Computed values

Within r2SCAN meta-GGA, SnGe9 [R3m] is found to have a density of states within about 0.4 eV of the Fermi level of 0.036 states/eV per atom. a Ruddlesden–Popper LiLaTiO<sub>4</sub>(100) slab (film thickness 9.4 Å) was studied in r2SCAN meta-GGA, where its calculated band gap equals 2.72 eV. Ga2Al3As3Sb2 [Cm] was studied in DFT (PBE), where its shortest distance between two atoms equals 2.480 Å. Within MACE-MPA-0+D3(BJ) (machine-learned potential), a sheet of Al4TeSeSO is found to have a highest zone-centre vibration of the computed cell of 574.2 cm⁻¹ and an energy of mixing from Al4TeSeS2 and Al4TeSeO2 as such sheets of 25.61 meV/atom. Within DFT (PBEsol), Au<sub>3</sub>CuSn<sub>4</sub> [P-3m1] is found to have a density of states within about 0.2 eV of the Fermi level of 0.352 states/eV per atom. a rock-salt titanium carbide(001) slab (film thickness 17.2 Å) was studied in DFT (PBEsol), where its surface energy equals 1.87 J/m². In experiments on TiC (Fm-3m), the mean surface energy is 1.19 J/m² (face). Within PET-OMAD-S (machine-learned potential), an YSc<sub>2</sub>InN<sub>4</sub>(100) slab [I-4m2] (film thickness 11.6 Å) is found to have a surface energy of 1.04 J/m². a PtAuSn<sub>8</sub>(010) slab [C222] (film thickness 11.8 Å) was studied in PET-MAD-S 1.6 (machine-learned potential), where its surface energy equals 0.39 J/m². a nickel(110) slab (film thickness 4.9 Å) was studied in DFT (PBE), where its work function equals 4.15 eV. As measured, it has a work function of 5.04 eV (fcc, single crystal, (110) face, photoemission). Within DFT (PBE), a Mo dopant on a Zr site in ZrTi<sub>2</sub>N<sub>3</sub> [C2/m] (on 1 of 5 sublattice sites) is found to have a density of states within about 0.4 eV of the Fermi level of 0.428 states/eV per atom. Within r2SCAN meta-GGA, a Si dopant on a B site (site 2 of 3) in GaAl<sub>2</sub>B<sub>3</sub>N<sub>6</sub> [P3m1] (on 1 of 12 sublattice sites) is found to have a lattice constant a of 2.879 Å, a lattice constant c of 14.20 Å, a mean distance from the doped site to its 4 nearest neighbours of 1.827 Å and a change in volume per atom of 1.991 %. Zr2SO3 [Pmn21] was studied in r2SCAN meta-GGA, where its density equals 6.017 g/cm³, its mean distance to the nearest neighbour equals 2.244 Å, its lattice constant a equals 3.259 Å, its lattice constant b equals 6.204 Å, its lattice constant c equals 7.166 Å and its mean distance from O to its 3 nearest neighbours equals 2.221 Å.